Simulation summary

[LAK on r²SCAN geometries] amorphous InGaZnO4, Ga atom (bonded to 5 O; 3.96 Å from the defect) at interstitial H (charge +1; as a hydroxyl; nearest metals In at 2.5 Å, Ga at 2.6 Å, Ga at 2.7 Å, Zn at 2.7 Å and In at 3.0 Å) (remark: such values missed their lab check; a learned potential made the glass): ⁷¹Ga QCC (C_Q) = -10.8 MHz